DFT results

compound, space group, case, theory, remark, min. Al-N distance at max. stress (neighbors defined at zero strain) [Å], d_max(Al–N) at peak stress over pairs that are neighbors at zero strain [Å], min. B-N distance at max. stress (neighbors defined at zero strain) [Å], d_max(B–N) at peak stress over pairs that are neighbors at zero strain [Å]
aluminum nitride (AlN), "P6₃mc, no. 186", "ordered alloy with B substituting for 1 of 2 Al atoms, AlBN₂ on the wurtzite lattice, uncharged Cm cell, B filling entire (0001) planes, pure shear on (101̄0) toward [1̄21̄0], all other stresses held at zero", r2SCAN, "the cell distorts with no load, and only one orientation of that was followed; B has broken a bond, so the cell is no longer wurtzite", 1.85, 1.94, 1.49, 1.50